crystal & symmetry & case & experimental value & theory & remark & result \\
\hline
InAlSb2 & P-4m2 & - & - & derived from a search for surface states (r2SCAN+rVV10) & may differ on a face or cut of like energy & surface-to-bulk band gap ratio (semilocal DFT) 74 % \\
SrZn5 & Pnma & - & - & r2SCAN meta-GGA & - & B0 63 GPa \\
defect chalcopyrite ZnAl2Te4 & - & - & - & the study of doping limits (r2SCAN+rVV10, against HSE06's band edges) & - & n-type doping limit (E_CBM − EF) 0.59 eV; p-type pinning energy relative to the VBM 0.50 eV \\
Ag3AuO2 & R-3m & - & - & r2SCAN meta-GGA & - & total magnetic moment per atom 0.00 Bohr magnetons per atom \\
Sc5Te2 & Cmcm & - & - & r2SCAN meta-GGA & - & crystal density 4.94 g/cm³; E_compound − E_competing phases 47 meV per atom; atomisation energy per atom 4.27 eV per atom; electronic DOS g(EF) 0.77 per eV per atom \\
V4O7 & P-1 & - & formation enthalpy = -635 kcal/mol (298 K) & r2SCAN+U+rVV10 & - & enthalpy of formation -2.51 eV per atom \\
Mg3InGaO6 & R3m & - & - & HSE06 with spin-orbit coupling & - & computed bandgap energy 3.79 eV \\
MgGa2SiN4 & I-42m & - & - & the study of doping limits (r2SCAN, against HSE06's band edges) & - & n-type doping limit (E_CBM − EF) 0.39 eV; p-type pinning energy relative to the VBM 1.71 eV \\
Mg7Ga16SnTe16Se16 & C2 & - & - & HSEsol & - & computed bandgap energy 1.90 eV \\
Ag7PbCr8Hf8S32 & Fmm2 & (110) surface & - & r2SCAN meta-GGA & - & surface formation energy 0.57 J/m^2 \\
BaTe3 & P-421m & (100) surface & - & band alignment in G0W0 (on r2SCAN's bands) & - & G0W0 ionization potential 6.11 eV; G0W0 electron affinity of the most stable surface 4.46 eV \\
quaternary Heusler MnCoNiSn & F-43m & - & - & r2SCAN+rVV10 & - & mean atomic volume 13.6 Å³ per atom \\
ScHf & P-6m2 & (21-30) surface & - & r2SCAN meta-GGA & - & surface formation energy 1.70 J/m^2 \\
YSc2O4 & Cmcm & - & - & r2SCAN+rVV10 & - & mean atomic volume 11.8 Å³ per atom \\
BaNb4O6 & P4/mmm & (001) surface & - & the study of adsorption in HSE06 (starting from r2SCAN's structures) & - & ΔE_ads(CO) at the HSE06 level -0.818 eV \\
SrBi2O4 & C2/m & - & - & HSE06 hybrid DFT & - & computed minimum direct band gap 3.84 eV; computed band-gap energy (incl. SOC) 3.58 eV \\